tetragonal CsLiNaS₄Ta in I4̄ (at 2 GPa) was studied in DFT (PBEsol) (remark: without LO-TO splitting), where its top zone-centre optical mode equals 437 cm-1.